Computed values

* hydroxylated (0001) surface of wurtzite ZnO with 5.6 bridging OH groups per nm², surface Zn atom (bonded to 4 O; 1.3 Å below the adsorbate-free surface's top heavy atom; one of 4 alike) beside intact adsorbed SiF4, areal coverage of 0.92 per square nanometer: PBEsol ΔSCF on r2SCAN+rVV10 geometries (remark: its lab check passed, but had no case like this; the slab has an unscreened polarization field; the slab's own field lowers the top's lines by roughly 0.2 eV against the substrate's; a bond of the surface opens) Zn 2p3/2 binding energy shift relative to the substrate peak 0.33 eV